Computed values

Compound & Symmetry & Theory & Result \\
\hline
orthorhombic CuBiSeCl2 & Pnma & r2SCAN+D4 & net moment 0.00 μB/atom \\
orthorhombic BeEuF4 & Cmcm & DFT (PBE) & density 4.18 g/cm³; energy above competing phases 30 meV/atom; cohesive energy 5.22 eV/atom \\